formula & space group & case & theory & remark & result \\
\hline
triclinic Hf3TiO8 (hafnium titanium oxide) & P-1 & electron transport & HSE06 + SOC & The electrons are so heavy that they may hop rather than move in bands, which the calculation assumes & thermopower S with 1e+18 carriers/cm³ at 900 K -844 uV/K; thermopower S with 1e+19 carriers/cm³ at 900 K -645 uV/K; thermopower S with 1e+20 carriers/cm³ at 900 K -447 uV/K; thermopower S with 1e+21 carriers/cm³ at 900 K -248 uV/K \\
orthorhombic BaO2 (barium oxide) & Cmce & electron transport & r2SCAN + SOC & - & thermopower S with 1e+18 carriers/cm³ at 900 K -799 uV/K; thermopower S with 1e+19 carriers/cm³ at 900 K -601 uV/K; thermopower S with 1e+20 carriers/cm³ at 900 K -402 uV/K; thermopower S with 1e+21 carriers/cm³ at 900 K -201 uV/K \\
triclinic C2H5KN3O4PS & P-1 & electron transport & r2SCAN + SOC & - & thermopower S with 1e+18 carriers/cm³ at 900 K -743 uV/K; thermopower S with 1e+19 carriers/cm³ at 900 K -545 uV/K; thermopower S with 1e+20 carriers/cm³ at 900 K -346 uV/K; thermopower S with 1e+21 carriers/cm³ at 900 K -137 uV/K \\
NaInS2 & R-3m & electrons & HSE06 + SOC & - & thermopower S with 1e+18 carriers/cm³ at 900 K -628 uV/K; thermopower S with 1e+19 carriers/cm³ at 900 K -431 uV/K; thermopower S with 1e+20 carriers/cm³ at 900 K -239 uV/K; thermopower S with 1e+21 carriers/cm³ at 900 K -90 uV/K \\
monoclinic Bi2ZnF8 (bismuth zinc fluoride) & C2/m & holes in the valence band & r2SCAN + SOC & - & thermopower S with 1e+18 carriers/cm³ at 900 K 784 uV/K; thermopower S with 1e+19 carriers/cm³ at 900 K 586 uV/K; thermopower S with 1e+20 carriers/cm³ at 900 K 388 uV/K; thermopower S with 1e+21 carriers/cm³ at 900 K 199 uV/K \\
Hf(AsO4)F & C2/m & electrons & HSE06 + SOC & - & thermopower S with 1e+18 carriers/cm³ at 900 K -727 uV/K; thermopower S with 1e+19 carriers/cm³ at 900 K -529 uV/K; thermopower S with 1e+20 carriers/cm³ at 900 K -334 uV/K; thermopower S with 1e+21 carriers/cm³ at 900 K -154 uV/K \\
In2SnTe & I-42d & holes & r2SCAN + SOC & The undoped crystal's own electrons and holes change the coefficient by 10 μV/K or more up to 10¹⁹ per cm³ at 300 K, up to 10¹⁹ at 600 K and up to 10²⁰ at 900 K, and the second set's often at heavier doping and lower temperature too. Those values, of which some even have their sign reversed, hang on the gap, and on giving electrons and holes the same relaxation time. r2SCAN usually makes a gap too narrow. HSE06 gives these bands a gap of 0.19 eV & thermopower S with 1e+18 carriers/cm³ at 900 K -65 uV/K; thermopower S with 1e+19 carriers/cm³ at 900 K 39 uV/K; thermopower S with 1e+20 carriers/cm³ at 900 K 214 uV/K; thermopower S with 1e+21 carriers/cm³ at 900 K 96 uV/K \\
rhombohedral Ba6AsP3 & R3 & electron transport & HSE06 + SOC & - & thermopower S with 1e+18 carriers/cm³ at 900 K -481 uV/K; thermopower S with 1e+19 carriers/cm³ at 900 K -287 uV/K; thermopower S with 1e+20 carriers/cm³ at 900 K -121 uV/K \\
monoclinic CuC4ONH7Cl & C2/m & electron transport & r2SCAN + SOC & - & thermopower S with 1e+18 carriers/cm³ at 900 K -768 uV/K; thermopower S with 1e+19 carriers/cm³ at 900 K -569 uV/K; thermopower S with 1e+20 carriers/cm³ at 900 K -371 uV/K; thermopower S with 1e+21 carriers/cm³ at 900 K -170 uV/K \\
monoclinic Ba2GeTe2S2 & P21/m & holes in the valence band & HSE06 + SOC & - & thermopower S with 1e+18 carriers/cm³ at 900 K 586 uV/K; thermopower S with 1e+19 carriers/cm³ at 900 K 390 uV/K; thermopower S with 1e+20 carriers/cm³ at 900 K 204 uV/K; thermopower S with 1e+21 carriers/cm³ at 900 K 65 uV/K \\
trigonal Ba3HfTi2O9 (barium hafnium titanium oxide) & P-3m1 & holes in the valence band & HSE06 + SOC & - & thermopower S with 1e+18 carriers/cm³ at 900 K 848 uV/K; thermopower S with 1e+19 carriers/cm³ at 900 K 650 uV/K; thermopower S with 1e+20 carriers/cm³ at 900 K 452 uV/K; thermopower S with 1e+21 carriers/cm³ at 900 K 254 uV/K \\
monoclinic GaV3O9 (gallium vanadium oxide) & C2/c & electron transport & r2SCAN + SOC & - & thermopower S with 1e+18 carriers/cm³ at 900 K -779 uV/K; thermopower S with 1e+19 carriers/cm³ at 900 K -580 uV/K; thermopower S with 1e+20 carriers/cm³ at 900 K -382 uV/K; thermopower S with 1e+21 carriers/cm³ at 900 K -183 uV/K \\